formula, symmetry, system, theory, remark, result
GeSe2, I-42d, -1.5% (110) biaxial strain, DFT (r2SCAN), -, strain along the (110) plane normal 1.598 %
Ge2PtSe6, C2/m, -, rVV10, -, density of states within about 0.4 eV of the Fermi energy 0.258 states/eV per atom; maximum zone-centre vibrational frequency of the computational cell 232.4 cm⁻¹
ordered Ba0.5Ca0.5O, P4/mmm, -, hybrid DFT (HSE06), -, density 4.842 g cm⁻³; average distance from each atom to its closest neighbor 2.611 Å; a-axis length 3.708 Å; lattice parameter c 5.223 Å; Ba-site bond length averaged over the 6 nearest neighbours 2.618 Å
SrSn4S5 (strontium tin sulfide), Immm, -, DFT-PBEsol, doubtful: the gap is so narrow that the bands may be crossed or inverted, calculated E_gap 0.05 eV
AgAl, P4/mmm, -, LAK, -, "bulk resistivity × MFP, basal plane 8.499 10⁻¹⁶ Ω m²; ρ × λ parallel to the c axis 9.814 10⁻¹⁶ Ω m²"
ordered Zr0.25Ti0.75S2, R-3m, pressurized to 6 GPa, PET-OMat-S (machine-learned potential), -, mean atomic volume 18.7 Å3/atom
ordered Ba0.25Sr0.5Ca0.25Se0.25S0.75, Pm, -, DFT-PBEsol, -, polycrystalline longitudinal sound velocity 4.827 km s⁻¹; shear sound speed (polycrystalline) 2.807 km s⁻¹; ΘD (elastic) 306.4 K
Co4Si (cobalt silicide), I4/m, -, PBEsol+DMFT, -, largest long-lived d-shell local moment in the paramagnetic state 0.471 μB; maximum instantaneous local moment of a d shell 1.502 μB; mass enhancement factor 1.806
Hg4SnSe2Te3, R3m, -, DFT-PBEsol, -, minimum optical phonon frequency ω_min at the Γ point (imaginary modes negative) 22.33 cm⁻¹
Nb6CN5, R32, -, DFT-PBEsol, -, incompressibility 329 GPa
ordered Cs2NaP0.5As0.5, P-6m2, -, DFT (LDA), -, E_f -0.37 eV atom⁻¹
LaIn2BiTe4 (lanthanum indium bismuth telluride), P2/m, "(001) biaxial strain, ε∥ = +3.6%, ε⊥ = 0", DFT-PBEsol, without LO-TO splitting, highest-frequency Γ mode without LO–TO splitting 124 cm⁻¹
intermetallic La2InSn, P4/mmm, -, rev-vdW-DF2, -, mean atomic volume 29.9 Å3/atom
CaCoCu2, R3m, -, SOGGA, -, density of states within about 0.2 eV of the Fermi energy 0.912 states/eV per atom; average electron speed at the Fermi level 2.419 10⁵ m/s; near-EF spin polarization -56.22 %; maximum local spin moment 0.984 μB
intermetallic Zr3Ni, P4/mmm, -, EAM (force field), without LO-TO splitting, highest-frequency Γ mode without LO–TO splitting 213 cm⁻¹
Ag2CdSiSSe3, Cm, -, DFT (r2SCAN), -, mean atomic volume 24.8 Å3/atom
C2HgN2Se2, P2_1/c, -, rVV10, -, E_f 0.34 eV atom⁻¹
intermetallic MgRuGa, Pmmm, "(100) biaxial strain, ε∥ = +2.4%, ε⊥ = 0", HISS, -, minimum optical phonon frequency ω_min at the Γ point (imaginary modes negative) 142.6 cm⁻¹
cubic CaFeO3, Pm-3m, on the lattice of SrFeO3, DFT-PBEsol, -, net magnetization 0.69 μ_B/atom
beta-MoB, Cmcm, -, PET-OMat-S (machine-learned potential), -, minimum optical phonon frequency ω_min at the Γ point (imaginary modes negative) 206.1 cm⁻¹
intermetallic CoIr5Ni3, P31m, -, DFT-PBEsol, -, ΔE_mix vs. P-3m1 Ir2Ni and P-3m1 Co2Ni 16.38 meV/atom; Poisson's ratio (Hill) 0.267; polycrystalline longitudinal sound velocity 5.492 km s⁻¹; shear sound speed (polycrystalline) 3.097 km s⁻¹; ΘD (elastic) 440.9 K
intermetallic Y6Pt3AlGa2, C2, -, PET-OMat-S (machine-learned potential), -, mean atomic volume 23.2 Å3/atom
Mn5SSe3Te, R3m, on the lattice of Zn5SSe3Te, DFT (r2SCAN), -, average distance from each atom to its closest neighbor 2.441 Å; Mn-site bond length averaged over the 4 nearest neighbours 2.476 Å
intermetallic CuCoZnGa, F-43m, -, MS-PBEl, -, mean atomic volume 12.5 Å3/atom